DFT results

r2SCAN+U predicts that orthorhombic WCo$_{2}$Cl$_{7}$ (space group Pmc2$_{1}$, No. 26) has a calculated lowest direct bandgap of 2.91 eV.